Simulation summary

crystal; system; functional; remark; result
gaseous Ru(CO)(PH3)⁻; anion of: carbonyl(phosphine)ruthenium; ωB97M-V//ωB97X-D3(BJ); -; ground state multiplicity M 2
gaseous Cu(CNMe)⁻; in loosely held pieces, anion of: (methyl isocyanide)copper; ωB97M-V//ωB97X-D3(BJ); -; ground state multiplicity M 1
gaseous Ir(hfac)(cod)⁺; cation of: (1,5-cyclooctadiene)(hexafluoroacetylacetonato)iridium; ωB97M-V//ωB97X-D3(BJ); -; ground state multiplicity M 2
gaseous SnMe2(OMe)⁺; cation of: methoxodimethyltin; ωB97M-V//ωB97X-D3(BJ); -; ground state multiplicity M 1
gaseous RuCl2; name: ruthenium dichloride; ωB97M-V//ωB97X-D3(BJ); -; ground state multiplicity M 5
gaseous Pt(MeCp)Me; name: methyl(methylcyclopentadienyl)platinum; ωB97M-V//ωB97X-D3(BJ); a ground state's spin is unsure; ground state multiplicity M 1
gaseous CuCl; -; ωB97M-V//PBE0-D3(BJ); -; electronic ground-state spin multiplicity 1
gaseous Os(OH)3⁻; anion of: trihydroxoosmium; ωB97M-V//ωB97X-D3(BJ); a ground state's spin is unsure; ground state multiplicity M 1
gaseous Co(SiCl3)(CO)⁻; anion of: carbonyl(trichlorosilyl)cobalt; ωB97M-V//ωB97X-D3(BJ); -; ground state multiplicity M 2
gaseous InI2⁺; cation of: indium diiodide; ωB97M-V//ωB97X-D3(BJ); -; ground state multiplicity M 1
gaseous IrCp(CNMe); name: (cyclopentadienyl)(methyl isocyanide)iridium; ωB97M-V//ωB97X-D3(BJ); a ground state's spin is unsure; ground state multiplicity M 3
gaseous Mo(PhEt)⁺; cation of: (ethylbenzene)molybdenum; ωB97M-V//ωB97X-D3(BJ); -; ground state multiplicity M 2
gaseous NiBr(NH2); name: amidobromonickel; ωB97M-V//ωB97X-D3(BJ); -; ground state multiplicity M 3
gaseous RhI4; name: rhodium tetraiodide; ωB97M-V//ωB97X-D3(BJ); -; ground state multiplicity M 2
gaseous WHCl4⁺; cation of: tetrachlorohydridotungsten; ωB97M-V//ωB97X-D3(BJ); -; ground state multiplicity M 1
gaseous PH2⁺; cation of: phosphorus dihydride; ωB97M-V//ωB97X-D3(BJ); -; ground state multiplicity M 1
gaseous Co(N(CH3)2)(CO)3; -; ωB97M-V//ωB97X-D3(BJ); a ground state's spin is unsure; multiplicity of the most stable spin state 3
gaseous OsBr3; name: osmium tribromide; ωB97M-V//ωB97X-D3(BJ); -; ground state multiplicity M 4
gaseous SiPhF2⁺; cation of: difluoro(phenyl)silicon; ωB97M-V//ωB97X-D3(BJ); -; ground state multiplicity M 1
gaseous P(O)H; name: hydridooxophosphorus; ωB97M-V//ωB97X-D3(BJ); -; ground state multiplicity M 1
gaseous NbF4⁻; anion of: niobium tetrafluoride; ωB97M-V//ωB97X-D3(BJ); -; ground state multiplicity M 1
gaseous Ga(thd); thd: 2,2,6,6-tetramethyl-3,5-heptanedionato; ωB97M-V//PBE0-D3(BJ); -; electronic ground-state spin multiplicity 1
gaseous V(SH)3⁺; cation of: tris(sulfanyl)vanadium; ωB97M-V//ωB97X-D3(BJ); -; ground state multiplicity M 2
gaseous BCl2(NMe3)⁻; in loosely held pieces, anion of: dichloro(trimethylamine)boron; ωB97M-V//ωB97X-D3(BJ); -; ground state multiplicity M 1